Calculated properties

MoCr2Tl12 [Cm] was studied in GGA-PBE, where its net spin moment equals 0.4 μB per atom.
An ultrathin sheet of ScBiSb2Te6 was studied in r²SCAN (remark: doubtful), where its ionization potential (IP) equals 5.6 eV.
Within GGA-PBE, hexagonal TaNbN2 [P-6m2, hexagonal] is found to have a single-crystal elastic constant C33 of 786.9 GPa, a single-crystal elastic constant C44 of 224.8 GPa, a Poisson's ratio from the Hill-averaged bulk and shear moduli of 0.216, a polycrystalline longitudinal elastic wave velocity vl of 7.429 km s⁻¹, a S-wave velocity of the polycrystalline material of 4.473 km s⁻¹ and a Debye temperature from elastic constants of 663.3 K.
Within GGA-PBE, WFePtNi [P4mm] is found to have a D(E) averaged from about 0.2 eV below to about 0.2 eV above EF of 0.814 states/eV per atom, a ⟨vF⟩ of 3.263 10⁵ m/s, a spin polarisation near the Fermi level of -36.55 % and a maximum local spin moment of 2.900 Bohr magnetons.